With r²SCAN, we obtain for D019 MoCo3 [#194] a theoretical Eg of 0.00 eV.

Calculations on Ni4PdPt3 [#139] with PBEsol yield a theoretical Eg of 0.00 eV.

With PBEsol, we obtain for Al2In2N2PAs [Pmm2] (+1% biaxial strain in the (100) plane) a theoretical Eg of 0.00 eV.

With r²SCAN, we obtain for NaBaSF [P4/nmm] (+2.4% uniaxial strain along [001]) a theoretical Eg of 3.85 eV.

Calculations on Zn2SnSe4 [#82] with r²SCAN yield a theoretical Eg of 1.26 eV.

With r²SCAN, we obtain for Mg5ZnS2Te4 [#156] (ε_biax = +2.4% in the (0001) plane) a theoretical Eg of 2.28 eV.

With HSE06, we obtain for BaSrSn [P4/nmm] a theoretical Eg of 0.52 eV.

With PBEsol0, we obtain for LiZn2ScSe4 [I-42m] a theoretical Eg of 3.85 eV.

Calculations on Sr3AlO4F [#140] with HSE06 yield a theoretical Eg of 5.92 eV.

With HSE03, we obtain for Sc2Co3Ga [R-3m] (at 5 GPa) a theoretical Eg of 0.00 eV.

Calculations on CsNaLi2Sn2S4 [Cm] with LDA yield a theoretical Eg of 1.30 eV.

With DD-RSH-CAM+SOC, we obtain for Cs3H2F [#71] (ε_biax = +0.75% in the (001) plane) a theoretical Eg of 5.47 eV.

Calculations on CuNb2S6 [#2] with HSE06 yield a theoretical Eg of 0.00 eV.

Calculations on CrSn4 [Im-3m] with r²SCAN yield a theoretical Eg of 0.00 eV.

Calculations on BaPt2B2C [#139] with MS-PBEl yield a theoretical Eg of 0.00 eV.

Calculations on NiGaO3 [P63/mmc] (+0.5% biaxial strain in the (11-20) plane) with HSEsol (remark: doubtful) yield a theoretical Eg of 1.76 eV.